DFT results

With r²SCAN, we obtain for the Cd_Ta defect in B-ditantalum pentoxide (1 in 8) a substitution energy of 12.58 eV.
With LAK, we obtain for the Ag_Pb defect in β-PbLi (1 in 16) (remark: doubtful: it includes the strain energy of another functional's geometry) a substitution energy of 0.28 eV.
With DFT-LDA, we obtain for the Sn_Ta defect in M-yttrium orthotantalate [C2/c, monoclinic] (1 in 4) (remark: doubtful: it includes the strain energy of another functional's geometry) a substitution energy of 6.76 eV.
With GGA-PBEsol, we obtain for Ga substituting for Si (site 1 of 3) in Y2FePt3Si4 [C222] (1 in 12) a substitution energy of 0.21 eV.
With DFT-LDA, we obtain for the Zr_W defect in hexagonal Laves phase WBe2 (1 in 12) (remark: doubtful: it includes the strain energy of another functional's geometry) a substitution energy of 1.39 eV.
With PET-OMAD-S (machine-learned potential), we obtain for Sb substituting for Ge (9-fold site) in Pd3Ni4Ge4 [Imm2] (1 in 12) a substitution energy of 0.70 eV.
Calculations on the Au_Pt defect (site 1 of 3) in Al9CuNi2Pt3 [P3m1, trigonal] (1 in 9) with r²SCAN yield a substitution energy of 1.62 eV.
With r²SCAN, we obtain for the Sb_Mo defect in MoBaO3 [P63/mmc, hexagonal] (1 in 8) (remark: doubtful: two programs disagree under PBEsol) a substitution energy of 3.54 eV.
Calculations on P substituting for O (site 1 of 2) in BaRh4O8 [R-3m] (1 in 16) with GGA-PBEsol yield a substitution energy of 1.87 eV.
With GGA-PBEsol, we obtain for the Co_Rh defect in PtRhV6 [Pm-3, cubic] (1 in 4) a substitution energy of 0.55 eV.
Calculations on Cs substituting for K in KHO [P21/c] (1 in 24) with HSE (remark: doubtful: the cells may differ in a second way, such as a distortion that only some of them made, so their differences needn't come from the stated change) yield a substitution energy of 0.42 eV.
Calculations on the W_Si defect in Heusler FeCo2Si (1 in 8) with GGA-PBEsol yield a substitution energy of 2.00 eV.